Calculated properties

Crystal & Symmetry & Theory & Result \\
\hline
Ca2Ag3InSn4 & P-4m2 & DFT (r2SCAN) & interband ε2 (0.5 eV) 28; interband ε2 (0.75 eV) 21; interband ε2 (1 eV) 17; interband ε2 (1.25 eV) 19; interband ε2 (1.5 eV) 23; interband ε2 (2 eV) 20 \\
BaRh2AsP & Cmcm & DFT (r2SCAN) & interband ε2 (0.5 eV) 63; interband ε2 (0.75 eV) 36; interband ε2 (1 eV) 20; interband ε2 (1.25 eV) 18; interband ε2 (1.5 eV) 13; interband ε2 (2 eV) 10 \\
Pd$_3$SrAs & P4/nmm & DFT (r2SCAN) & interband ε2 (3 eV) 12; interband ε2 (5 eV) 4.8 \\
Cr$_2$ScC$_2$ & Fddd & DFT (r2SCAN) & interband ε2 (0.5 eV) 76; interband ε2 (0.75 eV) 41; interband ε2 (1 eV) 34; interband ε2 (1.25 eV) 27; interband ε2 (1.5 eV) 22; interband ε2 (2 eV) 15 \\
Ga$_3$PdNi$_2$ & P4/mmm & DFT (r2SCAN) & interband ε2 (0.5 eV) 36; interband ε2 (0.75 eV) 9.6; interband ε2 (1 eV) 3.8; interband ε2 (1.25 eV) 3.5; interband ε2 (1.5 eV) 5.1; interband ε2 (2 eV) 9.4 \\
Ag$_5$PtMg$_6$ & Cmmm & DFT (r2SCAN) & interband ε2 (3 eV) 4.5; interband ε2 (5 eV) 3.1 \\
Rh$_3$LaB$_2$ & P6/mmm & DFT (r2SCAN) & interband ε2 (3 eV) 15; interband ε2 (5 eV) 9.0 \\
Ag$_2$CuMg$_8$ & C2/m & DFT (r2SCAN) & interband ε2 (3 eV) 5.2; interband ε2 (5 eV) 1.3 \\
Ir$_3$Fe$_2$ & R$\bar{3}$m & DFT (r2SCAN) & interband ε2 (3 eV) 19; interband ε2 (5 eV) 6.7 \\
Ag2Au3Ga2 & C2/m & DFT (r2SCAN) & interband ε2 (0.5 eV) 91; interband ε2 (0.75 eV) 75; interband ε2 (1 eV) 51; interband ε2 (1.25 eV) 40; interband ε2 (1.5 eV) 33; interband ε2 (2 eV) 19 \\
SnPdHo & Pnma & DFT (r2SCAN) & interband ε2 (3 eV) 10; interband ε2 (5 eV) 8.7 \\
CoFe$_4$ & Fmmm & DFT (r2SCAN) & interband ε2 (0.5 eV) 31; interband ε2 (0.75 eV) 25; interband ε2 (1 eV) 28; interband ε2 (1.25 eV) 23; interband ε2 (1.5 eV) 21; interband ε2 (2 eV) 18 \\
La$_4$Sr$_2$Sb$_3$O$_2$ & I4/mmm & r²SCAN+rVV10 & interband ε2 (0.5 eV) 17; interband ε2 (0.75 eV) 19; interband ε2 (1 eV) 5.2; interband ε2 (1.25 eV) 7.9; interband ε2 (1.5 eV) 6.6; interband ε2 (2 eV) 3.6 \\
IrRh$_5$Nb$_6$ & Immm & DFT (r2SCAN) & interband ε2 (3 eV) 21; interband ε2 (5 eV) 15 \\
La$_6$As$_2$Se$_3$S & C2/m & r²SCAN+rVV10 & interband ε2 (3 eV) 4.1; interband ε2 (5 eV) 7.0 \\
ZnSr$_2$Na$_2$ & I4/mmm & DFT (r2SCAN) & interband ε2 (0.5 eV) 120; interband ε2 (0.75 eV) 46; interband ε2 (1 eV) 17; interband ε2 (1.25 eV) 10; interband ε2 (1.5 eV) 9.1; interband ε2 (2 eV) 3.8 \\
Y2RuAl3 & R-3m & DFT (r2SCAN) & interband ε2 (3 eV) 12; interband ε2 (5 eV) 9.2 \\
RbCr4O8 & I4/m & r²SCAN+U & interband ε2 (0.5 eV) 10; interband ε2 (0.75 eV) 9.7; interband ε2 (1 eV) 13; interband ε2 (1.25 eV) 8.4; interband ε2 (1.5 eV) 5.7; interband ε2 (2 eV) 0.96 \\
3R-NbSe$_2$ & R3m & r²SCAN+rVV10 & interband ε2 (0.5 eV) 0.00; interband ε2 (0.75 eV) 0.03; interband ε2 (1 eV) 3.2; interband ε2 (1.25 eV) 4.6; interband ε2 (1.5 eV) 8.1; interband ε2 (2 eV) 5.6 \\
Al$_2$Ni$_4$TiHf & P$\bar{6}$m2 & DFT (r2SCAN) & interband ε2 (0.5 eV) 19; interband ε2 (0.75 eV) 23; interband ε2 (1 eV) 30; interband ε2 (1.25 eV) 20; interband ε2 (1.5 eV) 13; interband ε2 (2 eV) 20 \\
ThV2Al20 & Fd-3m & DFT (r2SCAN) & interband ε2 (3 eV) 20; interband ε2 (5 eV) 9.0 \\
GaPt$_2$Sc$_3$ & P4/mmm & DFT (r2SCAN) & interband ε2 (0.5 eV) 51; interband ε2 (0.75 eV) 45; interband ε2 (1 eV) 40; interband ε2 (1.25 eV) 27; interband ε2 (1.5 eV) 19; interband ε2 (2 eV) 12 \\
SrZn2Sn2 & I4/mmm & DFT (r2SCAN) & interband ε2 (0.5 eV) 48; interband ε2 (0.75 eV) 28; interband ε2 (1 eV) 18; interband ε2 (1.25 eV) 21; interband ε2 (1.5 eV) 21; interband ε2 (2 eV) 19 \\
SnAg$_5$Y$_6$ & Immm & DFT (r2SCAN) & interband ε2 (0.5 eV) 84; interband ε2 (0.75 eV) 33; interband ε2 (1 eV) 20; interband ε2 (1.25 eV) 17; interband ε2 (1.5 eV) 13; interband ε2 (2 eV) 11 \\
PtRh$_3$Y$_2$Ge$_4$ & P$\bar{4}$m2 & DFT (r2SCAN) & interband ε2 (0.5 eV) 76; interband ε2 (0.75 eV) 55; interband ε2 (1 eV) 42; interband ε2 (1.25 eV) 28; interband ε2 (1.5 eV) 20; interband ε2 (2 eV) 13 \\
Sn$_4$Pd & Ccce & DFT (r2SCAN) & interband ε2 (0.5 eV) 125; interband ε2 (0.75 eV) 87; interband ε2 (1 eV) 57; interband ε2 (1.25 eV) 53; interband ε2 (1.5 eV) 49; interband ε2 (2 eV) 36 \\
ordered Mg$_{0.8}$Zn$_{0.2}$Au & P4/mmm & DFT (r2SCAN) & interband ε2 (3 eV) 3.1; interband ε2 (5 eV) 2.6 \\
hexagonal diamond Sn & P63/mmc & DFT (r2SCAN) & interband ε2 (0.5 eV) 3.0; interband ε2 (0.75 eV) 3.7; interband ε2 (1 eV) 4.2; interband ε2 (1.25 eV) 7.8; interband ε2 (1.5 eV) 9.6; interband ε2 (2 eV) 16 \\
Bi$_2$Ni$_3$Se$_2$ & R$\bar{3}$m & DFT (r2SCAN) & interband ε2 (3 eV) 13; interband ε2 (5 eV) 6.9 \\
Al$_2$AuLa & Cmcm & DFT (r2SCAN) & interband ε2 (3 eV) 14; interband ε2 (5 eV) 7.6 \\
Cu$_2$La & I4$_1$/amd & DFT (r2SCAN) & interband ε2 (3 eV) 8.3; interband ε2 (5 eV) 4.6 \\
FePt2Au & R-3m & DFT (r2SCAN) & interband ε2 (3 eV) 12; interband ε2 (5 eV) 5.9 \\